Simulation summary

Crystal, Symmetry, Case, Theory, Remark, Surface energy [J/m^2]
RuIrPd, "P3m1, no. 156", "(11-20)-oriented surface, 8.1 Å film", SCAN+rVV10, doubtful: it includes the strain energy of another functional's geometry, 3.07
CaCuAl, "I4/mmm, no. 139", "(100)-oriented surface, 6.5 Å film", MACE-MPA-0 (machine-learned potential), -, 0.83